First-principles data

Ru₆Nb₂B in Fm-3m by PET-OMat-S (machine-learned potential) (remark: without LO-TO splitting) -> highest Γ-point phonon frequency 650 cm⁻¹
ScAlSe2Te in Imm2 by DFT-LDA -> computed bandgap energy 0.60 eV
TaVO5 in Pnma by HSE06 hybrid DFT -> computed largest energy gap near the Fermi level 3.529 eV, computed energy separation between the highest filled and lowest empty states 3.529 eV
Al₄Ga₂AuLa in P4/mmm, substitutional Hg on the Ga site, 1 in 8 by MS0 (remark: doubtful: it includes the strain energy of another functional's geometry) -> substitution energy E_sub -0.24 eV